DFT (r2SCAN) run on Hg₂Mn₄Se₅Te (P3m1) finished: DOS near EF (about ±0.4 eV) = 0.029 states/eV per atom, spin polarization near the Fermi level = 32.13 %, largest on-site spin moment = 4.497 μ_B
PBE+U run on RbCuCoF5 (Imma) finished: magnetic moment per atom = 0.25 μB per atom
DFT (r2SCAN) run on In₅P₃Bi₂ (I-4m2) finished: frequency of the lowest Γ-point optical mode (negative values denote imaginary frequencies) = 24.39 1/cm
DFT (PBE) run on Pb₄Sn₂S₄TeSe (Amm2) finished: formation energy from the elements = -0.45 eV per atom